DFT results

- ordered Cd0.5Hg0.5Se [P4/nmm], m/n superlattice, m = 4, n = 4: HSE density of states within about 0.4 eV of the Fermi level 0.262 states/eV per atom
- CrFeIr6 [Pmma], m/n superlattice, m = 2, n = 2: SCAN (remark: not the ground state) density of states within about 0.4 eV of the Fermi level 0.699 states/eV per atom, spin polarisation near the Fermi level 37.78 %, largest spin moment on one atom 3.218 μB